Computed values

formula  space group  system  method  remark  formation energy from the elements [eV per atom]
Hf4PtS8Se2  Cm  nanosheet, 1 monolayer  PBE  doubtful: it includes the strain energy of another functional's geometry  -1.32